We ran DFT (r2SCAN) on Ba₂RuOF₆(010) (Cc, #9) (F termination above F and Ba, from the bulk band edges) and found that its ionization energy is 5.48 eV.

When AgBiCr₄O₁₄(100) (I4, #79) (O termination above O, half a plane of O and Cr, from the bulk band edges) is calculated with hybrid DFT (HSE06), the ionization energy is 9.21 eV.

We ran hybrid DFT (HSE06) on Cs₃Nb₂Br₉(0001) (P6₃/mmc, #194) (Cs termination above 3 Br, from the bulk band edges) and found that its ionization energy is 4.73 eV.

When the (001) surface of Ba3SrS4 (P4/mmm) (ending in BaS over BaS and SrS, from the bulk band edges) is calculated with hybrid DFT (HSE06), the ionization energy is 4.93 eV.

We ran hybrid DFT (HSE06) on double perovskite Bi₂NiMnO₆(001) (P2₁/c, #14) (BiO termination above O, from the bulk band edges) and found that its ionization energy is 5.46 eV.

We ran DFT (r2SCAN) on γ-Y₂Si₂O₇(010) (O termination above O and Y, from the bulk band edges) and found that its ionization energy is 7.23 eV.

When KLiYF₅(010) (P2₁/c, #14) (F termination above K, F, F and F, from the bulk band edges) is calculated with hybrid DFT (HSE06), the ionization energy is 9.41 eV.

We ran DFT (r2SCAN) on Ba₂PtHfO₆(111) (Fm-3m, #225) (half a plane of Pt termination above BaO₃, from the bulk band edges) and found that its ionization energy is 4.41 eV.

We ran r²SCAN+rVV10 on the (116) surface of In2GaAs3 (I-4m2) (ending in In2GaAs3 over In2GaAs3, from the bulk band edges) and found that its ionization energy is 5.04 eV.

We ran hybrid DFT (HSE06) on the (103) surface of Cu2MgSiS4 (I-42m) (ending in Cu over S, from the bulk band edges) and found that its ionization energy is 6.03 eV.

We ran hybrid DFT (HSE06) on C₃H₆KO₇P(101) (P2₁2₁2₁, #19) (H (out of KH) termination above H (out of HC), HO₂ (out of KHO₃), KO (out of KHO₃), O, C (out of HC), P, C, H, K (out of KH) and H, from the bulk band edges) and found that its ionization energy is 6.60 eV.

We ran DFT (r2SCAN) on stillwellite-type BaBPO₅(11-20) (2 O termination above BaP, 2 O and 2 B, from the bulk band edges) and found that its ionization energy is 7.01 eV.

When BaZn₃(BO₃)₂F₂(0001) (P-3, #147) (Zn termination above BO₃, from the bulk band edges) is calculated with hybrid DFT (HSE06), the ionization energy is 7.05 eV.

When the (100) surface of BaLa2PtO5 (P4/mbm) (ending in La over 2 O, from the bulk band edges) is calculated with hybrid DFT (HSE06), the ionization energy is 3.87 eV.

When Ba₂LaMoO₆(11-1) (C2/m, #12) (O termination above LaMoO₂, from the bulk band edges) is calculated with r²SCAN+U, the ionization energy is 3.88 eV.

When SrMgF₄(010) (Cmc2₁, #36) (F termination above SrF, from the bulk band edges) is calculated with hybrid DFT (HSE06), the ionization energy is 9.91 eV.

When BaHo₂PdO₅(101) (P4/mbm, #127) (Ho termination above O, from the bulk band edges) is calculated with DFT (r2SCAN) (remark: 4f levels left out), the ionization energy is 4.23 eV.

When Ge₄TeSe₃(110) (Pmn2₁, #31) (Se termination above Ge, from the bulk band edges) is calculated with hybrid DFT (HSE06), the ionization energy is 4.78 eV.

When spinel Ge₃N₄(100) (half a plane of Ge termination above Ge₂N₄, from the bulk band edges) is calculated with hybrid DFT (HSE06), the ionization energy is 6.89 eV.

When W₂Se₃S(0001) (P-6m2, #187) (Se termination above W, Se, Se, W, Se and S, from the bulk band edges) is calculated with hybrid DFT (HSE06), the ionization energy is 5.25 eV.

We ran hybrid DFT (HSE06) on Ca₃Al₃SbSi₂O₁₄(10-10) (P321, #150) (O termination above Ca, from the bulk band edges) and found that its ionization energy is 8.86 eV.

We ran hybrid DFT (HSE06) on Ag₂Al₂TeS₃(20-1) (C2, #5) (Ag termination above S, from the bulk band edges) and found that its ionization energy is 6.24 eV.

We ran hybrid DFT (HSE06) on RbGaCr₂O₈(100) (C2/m, #12) (O termination above O, from the bulk band edges) and found that its ionization energy is 9.38 eV.

When Ag₂BeSiS₄(112) (I-4, #82) (half a plane of S termination above Ag₂BeSi, from the bulk band edges) is calculated with hybrid DFT (HSE06), the ionization energy is 6.54 eV.

We ran hybrid DFT (HSE06) on ZrSi₂O₆(11-1) (C2/c, #15) (O termination above Si, from the bulk band edges) and found that its ionization energy is 9.46 eV.

When the (010) surface of Co3Se4O10Cl2 (C2/m) (ending in 3 O over Co, from the bulk band edges) is calculated with r²SCAN+U, the ionization energy is 6.88 eV.

When Sc₂MoO₆(101) (P4₂/mnm, #136) (ScO termination above O, from the bulk band edges) is calculated with hybrid DFT (HSE06), the ionization energy is 7.79 eV.

We ran hybrid DFT (HSE06) on the (111) surface of AgBiFe2O6(O2) (P1) (ending in O over half a plane of O and FeO, from the bulk band edges) and found that its ionization energy is 6.17 eV.

When La₅Mo₂O₁₂(010) (P1, #1) (2 La termination above 4 O, from the bulk band edges) is calculated with hybrid DFT (HSE06), the ionization energy is 2.34 eV.

We ran r²SCAN+U on CuMnO₂(100) (C2/m, #12) (O termination above CuMn, from the bulk band edges) and found that its ionization energy is 5.15 eV.

When the (110) surface of CuBe2GaSe4 (I-42m) (ending in CuGaSe2 over Be2Se2, from the bulk band edges) is calculated with hybrid DFT (HSE06), the ionization energy is 5.76 eV.

When Ba₃OS₂(10-12) (P-3m1, #164) (Ba termination above S, from the bulk band edges) is calculated with r²SCAN+rVV10, the ionization energy is 4.30 eV.